BaPbSn2O6 (#121)
functional: DFT-PBE
harmonic mean of the directional hole effective masses: 1.786 m_0

Ag3PO4 (#15), +1% biaxial strain in the (010) plane
functional: DFT (LDA)
harmonic mean of the directional hole effective masses: 1.549 m_0

Re2O4Cl5 (P1)
functional: DFT (LDA)
remark: doubtful
harmonic mean of the directional hole effective masses: 5.907 m_0

ordered W0.5Mo0.5S2 (#187), -2.4% biaxial strain in the (0001) plane
functional: PBEsol+SOC
harmonic mean of the directional hole effective masses: 0.794 m_0